DFT results

compound & case & theory & result \\
\hline
product-complex minimum on the gas-phase potential energy surface for the protolysis WOF₃I + HI → WOF₂I₂ + HF & calculated as a singlet & ωB97X-D3(BJ) & ΔS with respect to the free reactants at 298 K and 1 bar -137.8 J/(mol K); Hirshfeld charge of the first reactant fragment -0.09 e \\
reactant complex of the gas-phase abstraction Rh(MeCp)(chd) + F → Rh(cyclo[C(CH2)CHCHCHCH])(chd) + HF & doublet; chd: 1,3-cyclohexadiene & ωB97X-D3(BJ) & ΔS with respect to the free reactants at 298 K and 1 bar -126.0 J/(mol K); length of the additional Rh-F bond between the two reactants 2.12 angstrom; bond order (Mayer) of the additional Rh···F bonding interaction between the reactants 0.52; Hirshfeld charge of the first reactant fragment 0.41 e; net spin population (α − β) on the first reactant moiety 0.88 \\
the reactant complex of the gas-phase protolysis GaF3 + CH3C(O)OH → Ga(CH3C(O)O)F2 + HF & singlet & ωB97X-D3(BJ) & ΔS with respect to the free reactants at 298 K and 1 bar -164.0 J/(mol K); Hirshfeld charge of the first reactant fragment -0.23 e \\
reactant complex of the gas-phase ligand exchange Ir(CH2CHCHCH2)Cp + AlCl3 → Ir(CH2CHCHCH2)Cl + AlCpCl2 & calculated as a singlet & ωB97X-D3(BJ) & ΔS with respect to the free reactants at 298 K and 1 bar -185.5 J/(mol K); length of the additional Ir-Al bond between the two reactants 2.56 angstrom; bond order (Mayer) of the additional Ir···Al bonding interaction between the reactants 0.50; Hirshfeld charge of the first reactant fragment 0.49 e \\
the product complex of the gas-phase abstraction SiH2I2 + NH2 → SiHI2 + NH3 & doublet & ωB97X-D3(BJ) & ΔS with respect to the free reactants at 298 K and 1 bar -117.4 J/(mol K); length of the additional Si-N bond between the two reactants 2.46 angstrom; bond order (Mayer) of the additional Si···N bonding interaction between the reactants 0.25; Hirshfeld charge of the first reactant fragment -0.07 e; net spin population (α − β) on the first reactant moiety 0.91 \\
reactant complex of the gas-phase ligand exchange Sn(N(CH3)2)4 + BH3 → SnH(N(CH3)2)3 + BH2N(CH3)2 & calculated as a singlet & ωB97X-D3(BJ) & ΔS with respect to the free reactants at 298 K and 1 bar -157.9 J/(mol K); Hirshfeld charge of the first reactant fragment 0.36 e \\